DFT results

Calculations on the copper zinc bromide Cu₂ZnBr₄ (space group #111) with HSE06 hybrid DFT yield a calculated band-gap energy of 2.8 eV. Calculations on intermetallic Mg₄IrCuSn₂ (space group #187) with HISS yield a calculated band-gap energy of 0.0 eV. Calculations on the magnesium mercury zinc sulfide MgHgZn₃S₅ (space group #160) with HSE06 hybrid DFT yield a calculated band-gap energy of 2.0 eV. Calculations on the tantalum boride TaB₂ (space group #141) with optB88-vdW yield a calculated band-gap energy of 0.0 eV. Experiment gives TaB2 (P6/mmm) a band gap of 0 eV (metallic, no gap).